DFT results

Within LDA, AgIn2SnBi (space group No. 156) is found to have a lowest optical phonon at the zone centre (negative if imaginary) of 60.60 cm⁻¹.

IrRu (space group No. 221) was studied in PBEsol, where its volume equals 14 Å³/atom.